{"compound": "monoclinic Ag₂SrTe₂", "space_group": "C2/c, monoclinic", "method": "DFT-r2SCAN", "V/N [Å³/atom]": 31.3}
{"compound": "hexagonal Ir₆WMn", "space_group": "P-6m2, hexagonal", "method": "DFT-r2SCAN", "remark": "not the ground state", "magnetization M [Bohr magnetons per atom]": 0.35}
{"compound": "Y3PdAuAgIn3", "space_group": "P3", "system": "neutral In-on-Y antisite, 27-atom cell, from the pure elements", "method": "PET-OMat-S (machine-learned potential)", "formation enthalpy [eV]": 1.69}
{"compound": "Cd2SnO4", "space_group": "Pbam", "method": "DFT (LDA)", "calculated width of the largest electronic gap close to E_F [eV]": 0.322, "calculated ε(lowest unoccupied) − ε(highest occupied) [eV]": 0.322}
{"compound": "SrGaP", "space_group": "Pnma", "system": "(010) surface, 9.1 Å film", "method": "HISS+SOC", "electron affinity [eV]": 3.29}
{"compound": "triclinic HMnCl₃", "space_group": "P-1, triclinic", "method": "DFT (LDA)", "remark": "not the ground state", "maximum atom-resolved spin moment [μ_B]": 4.578}
{"compound": "Fr2TaSCl5", "space_group": "I4mm", "system": "neutral Cl interstitial, 36-atom cell", "method": "DD-r²SCANH", "total spin moment m_s of the cell [μ_B]": 1, "maximum atom-resolved spin moment [μ_B]": 0.648}
{"compound": "hexagonal InAuTi₄N₂", "space_group": "P-6m2, hexagonal", "system": "neutral gold monovacancy, relative to the pure elements, supercell of 32 atoms", "method": "DFT-r2SCAN", "formation enthalpy [eV]": 2.18}
{"compound": "rhombohedral ordered K₂.₅Li₀.₅Sb", "space_group": "R-3m, rhombohedral", "method": "DFT-PBEsol", "C44 [GPa]": 2.15, "Poisson's ratio (Voigt–Reuss–Hill average)": 0.326}
{"compound": "monoclinic MnSnAgTe₃", "space_group": "P2₁/m, monoclinic", "system": "(001) slab, thickness t = 9.3 Å", "method": "DFT-HSE06", "density of states within about 0.2 eV of the Fermi energy [states/eV per atom]": 0.173, "spin polarisation of the electronic states near the Fermi level [%]": 97.44, "maximum atom-resolved spin moment [μ_B]": 4.368}
{"compound": "monoclinic In₇As₃Sb₄", "space_group": "C2/m, monoclinic", "method": "HISS", "density of states within about 0.4 eV of the Fermi energy [states/eV per atom]": 0.393}
{"compound": "rhombohedral Al₁₀NiMo", "space_group": "R-3, rhombohedral", "system": "cobalt substituting for nickel, on 1 of 4 sublattice sites", "method": "r²SCAN+rVV10", "substitution energy E_sub [eV]": 0.00}